Formula & Symmetry & Case & Method & Remark & EA [eV] & lab value \\
\hline
GaS & P63mc, hexagonal & 2D slab, 3 layers & r²SCAN+rVV10 & - & 3.91 & - \\
zircon-type ZrSiO4(110) slab & - & 9.4 Å film & PBE0@PBE & - & 2.38 & - \\
GeSi2N4(010) slab & P21/m, monoclinic & 5.9 Å film & PBE+D3(BJ) & - & 4.57 & - \\
ZrSn3S8 & P2/m, monoclinic & 2D slab, 1 layer & DFT (LDA) & - & 6.08 & - \\
ordered ZnS0.6Se0.2Te0.2(100) slab & Imm2, orthorhombic & 7.9 Å film & DFT-HSE06 & - & 3.15 & - \\
β-Ge3N4 & P63/m & (0001) surface, 4.7 Å film & DFT-PBE & - & 5.77 & - \\
trigonal Te(0001) slab & P3121, trigonal & 6.0 Å film & DFT-r2SCAN & - & 5.35 & Te (P3121): electron affinity 4.6 eV \\
In2S3 & R-3m & sheet, 1 layer & PBE+D3(BJ) & - & 5.77 & - \\
α-cristobalite GaPO4(110) slab & - & 4.8 Å film & DFT-PBE & - & 3.50 & - \\
ordered Ga0.2Al0.8Sb(010) slab & Imm2, orthorhombic & 10.9 Å film & revTPSS & - & 4.24 & - \\
anti-K2NiF4-type Ca4Bi2O(100) slab & - & 4.7 Å film & DFT-r2SCAN & - & 2.51 & - \\
2H-CuGaO2(10-10) slab & - & 10.2 Å film & DFT-PBEsol & - & 4.20 & - \\
Pb3SO6 & P21/m, monoclinic & 2D slab, 1 layer & HSE06@PBE & - & 3.01 & - \\
AuAlTe2(11-20) slab & P3m1, trigonal & 8.8 Å film & DFT-PBEsol & - & 4.12 & - \\
Na4SnS4(001) slab & P-421c, tetragonal & 3.5 Å film & WC & - & 3.25 & - \\
In5GaTe3Se3 & Cm, monoclinic & 2D slab, 2 layers & PBEsol+D3 & doubtful & 4.34 & - \\
ordered In0.4Ga0.6As(100) slab & C2, monoclinic & 9.2 Å film & DFT-PBEsol & - & 4.01 & - \\
ordered Cs0.5Rb0.5Cl(10-10) slab & P-3m1, trigonal & 4.0 Å film & DFT-PBEsol & - & 1.47 & - \\
ordered Hf0.25Zr0.25Ti0.5O2(100) slab & I-4m2, tetragonal & 6.8 Å film & DFT-PBEsol & - & 4.06 & - \\
ordered Zr0.5Ti0.5O2(010) slab & P21/m, monoclinic & 7.7 Å film & DFT-PBEsol & - & 3.64 & - \\
Cd2SeTe & P4/nmm & (100) surface, 4.2 Å film & DFT-PBEsol & - & 4.14 & - \\
TlGaSeTe & R3m, rhombohedral & 2D slab, 1 layer & SCAN & doubtful & 3.78 & - \\
diamond (C) & - & (111) surface, 16.4 Å film, hydrogen-capped & rev-vdW-DF2 & - & 1.37 & - \\
Hf2ZrS6 & R-3, rhombohedral & 2D slab, 2 layers & PBE+D3(BJ) & - & 5.27 & - \\
Ga3Al2P3As2 & Imm2 & (100) surface, 5.9 Å film & DFT-PBE & - & 4.89 & - \\
ZrSnS4 & P2/m, monoclinic & 2D slab, 1 layer & r²SCAN+rVV10 & - & 6.27 & - \\
BeSiP2 & R3m & (11-20) surface, 10.8 Å film & DFT-PBEsol & - & 5.16 & - \\
BAlN2(100) slab & Pmn21, orthorhombic & 12.7 Å film & DFT-PBE & - & 2.23 & - \\
α-NaAlO2 & R-3m & (11-20) surface, 4.3 Å film & DFT-PBEsol & - & 2.41 & - \\
Pb3Se2Te(100) slab & Immm, orthorhombic & 8.9 Å film & DFT-PBEsol & - & 3.88 & - \\
Na2CoGaO4 & C2/m & (010) surface, 7.3 Å film & DFT-PBEsol & - & 3.33 & - \\
YSc2N3(110) slab & I4/mmm, tetragonal & 6.9 Å film & DFT-r2SCAN & - & 2.74 & - \\